First-principles data

r²SCAN+rVV10 run on Ta(NtBu)(NEt2)3 adsorbed on bare β-Si3N4(0001), intact molecule, surface coverage 0.67 nm^-2 (remark: the surface is metastable, as it has a lower form) finished: shortest bond from adsorbate Ta to surface N = 2.46 Å, shortest bond from adsorbate N to surface Si = 1.86 Å, largest change in Ta-N bond length on adsorption = 0.244 Å, largest change in C-N bond length on adsorption = 0.062 Å, largest change in C-H bond length on adsorption = -0.020 Å